At the LAK on r²SCAN geometries level, an In atom (bonded to 5 O and 1 H; to 6 O without the defect; 2.06 Å from the defect) at an O vacancy holding one H (charge +1; as H on metal; the missing O was bonded to 3 In; nearest metals In at 1.8 Å, In at 2.2 Å, In at 2.3 Å, In at 3.2 Å and In at 3.6 Å) in amorphous phase of In-Ga-Zn-O with 10:1:1 cation stoichiometry (remark: such values missed their lab check, which had only other elements; a learned potential made the glass) shows a quadrupole coupling constant C_Q of ¹¹⁵In of -150 MHz.
According to r²SCAN ΔSCF, substitutional zinc neighboring substitutional gallium (Zn_Si–Ga_Si) in diamond cubic silicon (charge -1, atom: Si with 1 Zn at 2.32 Å and 3 Si at 2.33 to 2.36 Å, 2.3 Å from the defect) (remark: such values missed their lab check; one k-point can split like atoms by about 0.3 eV; the frozen core may make Si's shifts 10 to 20% too large) has a Si 2p core-electron binding energy shift (ΔCEBE) relative to the pristine lattice of -0.89 eV, an initial-state component of the silicon 2p XPS chemical shift, referenced to the defect-free host of -0.85 eV and a screening contribution to the Si 2p binding-energy shift with respect to the pristine crystal of -0.04 eV.
At the harmonic transition-state theory on RPBE//rev-vdW-DF2 level, WOCl₃* → WCl₃* + O* on the Si-terminated tetragonal WSi₂(112) surface (remark: the surface itself rearranges; the saddle has no imaginary mode on a rigid slab; further bonds break past the saddle) shows a 200 °C forward rate constant, log10(k/s⁻¹) of 10.8, a 300 °C forward rate constant, log10(k/s⁻¹) of 11.2, a 400 °C forward rate constant, log10(k/s⁻¹) of 11.5 and a log10 of the backward rate constant in site⁻¹ s⁻¹ at 300 °C and unit coverages of 0.3.
At the HSE06 ΔSCF level, an O atom (bonded to 2 Al at 1.71 to 1.77 Å with an angle of 135°; 3.0 Å into the amorphous Al2O3 from the interface) in a stack of amorphous Al2O3 on ZnO(11-20) (remark: atoms' shifts narrowly missed their lab check; one small model of the interface; includes this model's interface dipole) shows an O 1s core-electron binding energy shift (ΔCEBE), with the ZnO interior average set to zero of -0.86 eV.
According to r²SCAN+rVV10, a slab model of the antipolar orthorhombic Pbca HfO₂ (011) surface (free-standing, 3 cation layers) (hkl relative to a 10.0 Å × 5.2 Å × 5.0 Å cell, unpassivated) (remark: not checked against measurements; the film left that phase as it relaxed, and what it became depends on the search) has an ECoN in cation layer 1 from the surface (mean of both sides) of 5.2 and an ECoN in cation layer 2 from the surface (mean of both sides) of 5.7.
According to PBE0-D3(BJ)/SMD//B3LYP-D4, the aqueous cleavage of the Si-O bond of Si(NH2)2(OH)-OSiH3 (a cluster model of silicon oxynitride) by H3PO4 (3 further explicit waters, etchant at 1 mol/L, associative path) (remark: this method missed its lab check; the change with temperature is unreliable; probably overstates the barrier, as another protonated group would leave first; a lower path may exist) has a decadic logarithm of the Eyring–Polanyi rate per bond in s⁻¹ at 80 °C with etchant at 1 mol dm⁻³ of 1.5 and a decadic logarithm of the Eyring–Polanyi rate per bond in s⁻¹ at 160 °C with etchant at 1 mol dm⁻³ of 3.6.
At the RPBE//rev-vdW-DF2 level, the reaction RhH* + H* → Rh* + H2* on Si-terminated MnP-type RhSi(011) (axes b < a < c) (remark: this method puts whole depositions too far uphill) shows an energy change of the surface reaction, each species adsorbed on its own of 0.53 eV.
According to r²SCAN, the intrinsic stacking fault on (111) in BAs (space group F-43m) has a dilatation normal to the fault plane of 0.046 angstrom and a fault-induced potential step ΔV (electron potential energy), crossing towards the cation face of -0.059 eV.